Relaxed structures from a DFT study of the reaction Ge2H5* → GeH2* + GeH3* (decomposition of an adsorbed fragment; the group's GeH3 moves to a surface Si atom that is bonded to its site, and its Ge atom bonds to a surface Si atom that is bonded to its site) at neighbouring atoms of two dimers in one row (Si-Ge2H5 and Si-H) on otherwise clean Si(001)-2×1

They can include metastable forms and reference structures, such as a clean host or a free molecule. Learned potentials proposed many of the starting structures, and made any amorphous part.

A slab (Ge2H41Si112, net moment 1 μB), relaxed in r2SCAN+rVV10 with the first 64 atoms held:
155
Lattice="15.3748 0 0 0 15.3748 0 0 0 27.5" pbc="T T F"
H 1.922 0.789 6
H 5.766 0.789 6
H 9.609 0.789 6
H 13.453 0.789 6
H 1.922 3.055 6
H 5.766 3.055 6
H 9.609 3.055 6
H 13.453 3.055 6
H 1.922 4.633 6
H 5.766 4.633 6
H 9.609 4.633 6
H 13.453 4.633 6
H 1.922 6.899 6
H 5.766 6.899 6
H 9.609 6.899 6
H 13.453 6.899 6
H 1.922 8.476 6
H 5.766 8.476 6
H 9.609 8.476 6
H 13.453 8.476 6
H 1.922 10.742 6
H 5.766 10.742 6
H 9.609 10.742 6
H 13.453 10.742 6
H 1.922 12.32 6
H 5.766 12.32 6
H 9.609 12.32 6
H 13.453 12.32 6
H 1.922 14.586 6
H 5.766 14.586 6
H 9.609 14.586 6
H 13.453 14.586 6
Si 1.922 1.922 6.968
Si 5.766 1.922 6.968
Si 9.609 1.922 6.968
Si 13.453 1.922 6.968
Si 1.922 5.766 6.968
Si 5.766 5.766 6.968
Si 9.609 5.766 6.968
Si 13.453 5.766 6.968
Si 1.922 9.609 6.968
Si 5.766 9.609 6.968
Si 9.609 9.609 6.968
Si 13.453 9.609 6.968
Si 1.922 13.453 6.968
Si 5.766 13.453 6.968
Si 9.609 13.453 6.968
Si 13.453 13.453 6.968
Si 0 1.922 8.327
Si 3.844 1.922 8.327
Si 7.687 1.922 8.327
Si 11.531 1.922 8.327
Si 0 5.766 8.327
Si 3.844 5.766 8.327
Si 7.687 5.766 8.327
Si 11.531 5.766 8.327
Si 0 9.609 8.327
Si 3.844 9.609 8.327
Si 7.687 9.609 8.327
Si 11.531 9.609 8.327
Si 0 13.453 8.327
Si 3.844 13.453 8.327
Si 7.687 13.453 8.327
Si 11.531 13.453 8.327
Si 3.859 0 9.692
Si 7.631 -0.001 9.687
Si 11.55 0.002 9.691
Si 15.328 0.003 9.69
Si 3.883 3.843 9.687
Si 7.672 3.84 9.681
Si 11.588 3.843 9.684
Si 15.353 3.845 9.692
Si 3.873 7.688 9.671
Si 7.643 7.69 9.677
Si 11.56 7.688 9.679
Si 15.326 7.687 9.679
Si 3.882 11.531 9.688
Si 7.661 11.532 9.677
Si 11.58 11.529 9.682
Si 15.354 11.53 9.688
Si 9.634 3.84 10.95
Si 1.913 7.689 10.928
Si 9.599 7.698 10.939
Si 9.621 11.524 10.941
Si 1.9 0.003 10.971
Si 1.933 3.842 10.974
Si 1.932 11.535 10.972
Si 9.585 15.37 10.958
Si 13.435 0.01 11.14
Si 5.787 3.82 11.115
Si 13.471 3.84 11.145
Si 5.753 7.691 11.116
Si 13.44 7.681 11.133
Si 5.782 11.55 11.122
Si 13.467 11.535 11.134
Si 5.742 15.372 11.142
Si 9.646 5.774 12.246
Si 1.923 1.924 12.303
Si 9.61 1.921 12.291
Si 1.923 5.789 12.261
Si 1.927 9.589 12.259
Si 9.608 9.609 12.265
Si 9.578 13.439 12.265
Si 1.923 13.455 12.299
Si 5.759 5.751 12.486
Si 13.427 5.764 12.548
Si 5.765 9.621 12.504
Si 13.438 9.606 12.529
Si 13.469 13.458 12.537
Si 5.761 1.917 12.551
Si 13.459 1.926 12.565
Si 5.77 13.458 12.553
Si 3.751 5.644 13.741
Si 7.786 5.782 13.712
Si 7.786 9.62 13.749
Si 3.748 9.73 13.745
Si 0.108 1.817 13.825
Si 7.78 1.804 13.82
Si 3.745 2.018 13.813
Si 11.431 2.036 13.827
Si 11.394 5.708 13.806
Si 0.098 5.787 13.766
Si 0.098 9.583 13.762
Si 11.406 9.61 13.778
Si 3.747 13.367 13.804
Si 11.426 13.42 13.754
Si 7.805 13.504 13.797
Si 0.103 13.571 13.818
Si 10.496 0.031 14.548
Si 8.71 3.807 14.544
Si 1.009 11.569 14.532
Si 2.874 0.003 14.553
Si 1.019 3.812 14.556
Si 3.163 7.686 14.671
Si 0.783 7.686 14.99
Si 8.391 7.684 14.955
Si 10.809 7.67 14.987
Si 8.367 11.543 14.983
Si 10.772 11.527 14.999
Si 3.252 3.863 15.243
Si 10.923 3.87 15.248
Si 3.231 11.527 15.228
Si 8.281 15.344 15.239
Si 0.647 0.003 15.265
H 4.109 7.518 16.205
H 0.374 7.69 16.423
H 11.298 7.689 16.398
H 7.842 11.508 16.382
H 11.319 11.544 16.387
Ge 7.402 7.486 17.11
H 4.876 9.682 17.082
Ge 5.09 8.191 17.323
H 7.468 6.042 17.61
H 8.075 8.379 18.159
H 4.417 7.767 18.627

A slab (Ge2H38Si112), relaxed in r2SCAN+rVV10 with the first 64 atoms held:
152
Lattice="15.3748 0 0 0 15.3748 0 0 0 27.5" pbc="T T F"
H 1.922 0.789 6
H 5.766 0.789 6
H 9.609 0.789 6
H 13.453 0.789 6
H 1.922 3.055 6
H 5.766 3.055 6
H 9.609 3.055 6
H 13.453 3.055 6
H 1.922 4.633 6
H 5.766 4.633 6
H 9.609 4.633 6
H 13.453 4.633 6
H 1.922 6.899 6
H 5.766 6.899 6
H 9.609 6.899 6
H 13.453 6.899 6
H 1.922 8.476 6
H 5.766 8.476 6
H 9.609 8.476 6
H 13.453 8.476 6
H 1.922 10.742 6
H 5.766 10.742 6
H 9.609 10.742 6
H 13.453 10.742 6
H 1.922 12.32 6
H 5.766 12.32 6
H 9.609 12.32 6
H 13.453 12.32 6
H 1.922 14.586 6
H 5.766 14.586 6
H 9.609 14.586 6
H 13.453 14.586 6
Si 1.922 1.922 6.968
Si 5.766 1.922 6.968
Si 9.609 1.922 6.968
Si 13.453 1.922 6.968
Si 1.922 5.766 6.968
Si 5.766 5.766 6.968
Si 9.609 5.766 6.968
Si 13.453 5.766 6.968
Si 1.922 9.609 6.968
Si 5.766 9.609 6.968
Si 9.609 9.609 6.968
Si 13.453 9.609 6.968
Si 1.922 13.453 6.968
Si 5.766 13.453 6.968
Si 9.609 13.453 6.968
Si 13.453 13.453 6.968
Si 0 1.922 8.327
Si 3.844 1.922 8.327
Si 7.687 1.922 8.327
Si 11.531 1.922 8.327
Si 0 5.766 8.327
Si 3.844 5.766 8.327
Si 7.687 5.766 8.327
Si 11.531 5.766 8.327
Si 0 9.609 8.327
Si 3.844 9.609 8.327
Si 7.687 9.609 8.327
Si 11.531 9.609 8.327
Si 0 13.453 8.327
Si 3.844 13.453 8.327
Si 7.687 13.453 8.327
Si 11.531 13.453 8.327
Si 3.864 0.001 9.684
Si 7.629 -0.001 9.685
Si 11.547 0.001 9.688
Si 15.316 0.003 9.679
Si 3.894 3.841 9.677
Si 7.672 3.842 9.682
Si 11.593 3.845 9.69
Si 15.35 3.843 9.688
Si 3.859 7.688 9.681
Si 7.642 7.691 9.685
Si 11.56 7.689 9.686
Si 15.315 7.687 9.68
Si 3.896 11.533 9.679
Si 7.668 11.531 9.683
Si 11.585 11.527 9.691
Si 15.353 11.531 9.687
Si 1.895 0.003 10.937
Si 1.942 3.845 10.944
Si 1.892 7.689 10.938
Si 1.943 11.53 10.945
Si 9.635 3.844 10.95
Si 9.601 7.702 10.951
Si 9.628 11.525 10.955
Si 9.582 15.371 10.954
Si 13.431 0.009 11.135
Si 5.784 3.826 11.118
Si 5.744 7.69 11.123
Si 13.437 7.68 11.145
Si 5.783 11.543 11.126
Si 13.477 11.521 11.149
Si 5.741 15.372 11.14
Si 13.479 3.853 11.159
Si 1.923 1.921 12.267
Si 9.608 1.922 12.283
Si 1.914 5.767 12.262
Si 9.647 5.776 12.256
Si 1.92 9.609 12.265
Si 9.609 9.612 12.292
Si 9.573 13.445 12.272
Si 1.921 13.459 12.263
Si 5.763 1.919 12.548
Si 5.741 5.75 12.498
Si 5.748 9.617 12.518
Si 5.771 13.456 12.55
Si 13.477 13.46 12.532
Si 13.459 1.923 12.559
Si 13.465 5.775 12.579
Si 13.483 9.594 12.561
Si 7.775 5.781 13.71
Si 0.117 1.819 13.81
Si 7.783 1.8 13.816
Si 3.739 2.032 13.803
Si 11.429 2.028 13.817
Si 3.727 5.66 13.753
Si 11.411 5.7 13.809
Si 0.131 5.897 13.831
Si 0.135 9.471 13.831
Si 7.77 9.622 13.755
Si 11.44 9.601 13.795
Si 3.728 9.709 13.762
Si 3.74 13.355 13.79
Si 11.44 13.424 13.758
Si 7.798 13.513 13.802
Si 0.116 13.564 13.806
Si 2.853 0.004 14.538
Si 10.494 0.025 14.542
Si 8.704 3.807 14.536
Si 1.003 3.856 14.531
Si 0.993 11.522 14.521
Si 2.997 7.682 14.696
Si 10.78 7.662 14.939
Si 10.753 11.528 14.943
Si 8.372 7.684 14.953
Si 8.352 11.547 14.981
Si 3.232 3.863 15.239
Si 10.915 3.858 15.239
Si 3.217 11.529 15.22
Si 0.631 0.003 15.271
Si 0.672 7.684 15.346
Si 8.279 15.348 15.25
H 4.042 7.441 16.139
H 7.842 11.52 16.385
H 4.75 9.644 16.995
Ge 7.314 7.472 17.077
Ge 4.986 8.158 17.244
H 7.374 6.028 17.578
H 7.93 8.371 18.156
H 4.306 7.721 18.539
